Simulation summary

Formula & Symmetry & Case & Functional & Remark & Result \\
\hline
Si & No. 227 & substitutional Mn on the Si site at the interstitial-type Frank partial dislocation, Burgers vector 1/3⟨111⟩, line along ⟨110⟩, fault plane (111), core structure: 5/7 ring, with every atom fourfold, one defect per 15.4 Å of line & dielectric-dependent r2SCAN hybrid on r2SCAN geometries & the same calculation in r2SCAN missed its lab check & defect–dislocation interaction energy at defect charge q = 0, with attraction counted as positive 1.97 eV \\
GaN & No. 186 & Ga-site Li at an a-type TED, Burgers vector 1/3⟨11-20⟩, line along [0001], glide plane (1-100), core structure: 5/7 ring, one defect per 10.4 Å of line & r2SCAN & this method missed its lab check in Si & defect–dislocation binding energy at E_F = E_V + 1.14 eV, positive for attraction 2.68 eV; defect–dislocation binding energy at E_F = E_V + 1.99 eV, positive for attraction 0.98 eV \\
CSi & No. 186 & N substituting for Si at the 30° Si-core basal Shockley partial, 4H polytype, Burgers vector 1/3⟨1-100⟩, line along ⟨11-20⟩, glide plane (0001), core structure: glide set, with its core atoms paired along the line, one defect per 12.3 Å of line & dielectric-dependent r2SCAN hybrid on r2SCAN geometries & the same calculation in r2SCAN missed its lab check in Si & binding energy to the dislocation (positive = attractive) for a mid-gap Fermi level, charge state 0 at the core and +1 in the bulk 3.34 eV \\
InP & No. 216 & Cu_In substitutional defect in the In core of a 60° full dislocation, Burgers vector 1/2⟨110⟩, line along ⟨110⟩, glide plane (111), core structure: glide set, with a 5/7 ring and a single period, one defect per 16.7 Å of line & r2SCAN & this method missed its lab check in Si & binding energy to the dislocation (positive = attractive) for a mid-gap Fermi level, charge state 0 at the core and -2 in the bulk 1.14 eV; defect–dislocation interaction energy at defect charge q = 0, with attraction counted as positive 1.46 eV; defect–dislocation interaction energy at defect charge q = -1, with attraction counted as positive 0.94 eV; defect–dislocation interaction energy at defect charge q = -2, with attraction counted as positive 0.80 eV \\